Calculations on C₁₆H₄F₆P₂Te₂ (P1̄, triclinic) with r2SCAN+D3(BJ) yield a heat of formation of -0.27 eV atom⁻¹.